Calculated properties

bare Mo(110) surface, band of the symmetric Si-C stretch of CH3 bonded to Mo and Si (one mode per cell) at the reacting site after the step SiHMe3 → SiMe3* + H*, cell area 1.1 nm² by GGA-PBEsol (remark: the product may have lower forms) -> mean length of the bonds involved in the stretch 1.920 angstrom
bare Ru(0001) surface, band of the antisymmetric C-H stretch of CH3 bonded to Al (2 modes per cell) at the reacting site before the step AlMe2* → AlMe* + Me* (earlier: AlMe3 monomer dissociates at its bond to Me), cell area 1.0 nm² by r²SCAN+rVV10 (remark: one Me had left the Al atom beforehand, which the equation doesn't show; other bonds also changed, which the equation doesn't show) -> mean length of the bonds involved in the stretch 1.095 angstrom, Cartesian spring constant between the bonded atoms along the internuclear axis 30.0 eV/Å²